## Sc3IrRhSn (space group I4/mmm)
SevenNet-0 (machine-learned potential) results
polycrystalline shear wave velocity: 1.802 km/s
Debye temperature from elastic constants: 227.5 K

## MnFe2C (space group P2_1/c)
MACE-MPA-0 (machine-learned potential) results
polycrystalline shear wave velocity: 3.662 km/s
Debye temperature from elastic constants: 578.2 K

## FeCoPd2Ni5 (space group Cm)
PET-OMat-S (machine-learned potential) results
polycrystalline shear wave velocity: 2.855 km/s
Debye temperature from elastic constants: 415.0 K

## Na2AgTl3S6 (space group C2/m)
DFT (r2SCAN) results
polycrystalline shear wave velocity: 1.675 km/s
Debye temperature from elastic constants: 200.9 K

## Cd4Hg2SeSTe4 (space group C222)
DFT (r2SCAN) results
polycrystalline shear wave velocity: 1.527 km/s
Debye temperature from elastic constants: 160.3 K

## SrCa5HfO8 (space group Immm)
MACE-MPA-0 (machine-learned potential) results
polycrystalline shear wave velocity: 3.897 km/s
Debye temperature from elastic constants: 518.1 K

## Co2InSn2Pb (space group Cmmm)
SevenNet-l3i5 (machine-learned potential) results
polycrystalline shear wave velocity: 1.455 km/s
Debye temperature from elastic constants: 182.0 K

## Rb2BaCd2SeS3 (space group Cm)
PET-MAD-S 1.6 (machine-learned potential) results
polycrystalline shear wave velocity: 1.613 km/s
Debye temperature from elastic constants: 167.2 K